Calculated properties

LDA run on Co-Cu-Al compound Co₃Cu₃Al₂ (Amm2, #38), +1.5% biaxial strain in the (001) plane finished: density of states within about 0.2 eV of the Fermi energy = 0.929 states/eV per atom, spin polarization near the Fermi level = -52.36 %, largest on-site spin moment = 0.988 μB